First-principles data

According to PBEsol+DMFT, NbTaHf (space group P4/nmm, no. 129) has a largest screened d-shell local moment in the paramagnetic phase of 0.097 μB, a largest equal-time local magnetic moment of any d shell of 1.734 μB and a quasiparticle mass enhancement factor m*/mb of 1.034.